Mn2ZrWO8 (space group Cmmm) was studied in HSE06 (remark: not the ground state), where its lattice parameter along the a axis equals 6.503 Å, its unit-cell edge length b equals 7.101 Å, its cell parameter along the c axis equals 6.008 Å, its density ρ equals 6.140 g/cm^3, its avg. NN distance r$_{NN}$ equals 1.923 Å and its min. internuclear distance equals 1.883 Å.